{"formula": "α-quartz SiO2(0001) with 9.7 geminal silanols per nm²", "case": "etch step (*O)2SiF(OH) + HF(g) + H2O(g) → (*O)SiF2(OH) + *OH + H2O(g) (HF breaking the Si-O back bond, with H2O as the proton's relay), 1.44 nm² cell", "xc": "rev-vdW-DF2//r2SCAN+rVV10", "remark": "not checked against measurements; a better way to the gas may need less", "E_des of the gaseous product [eV]": 0.57}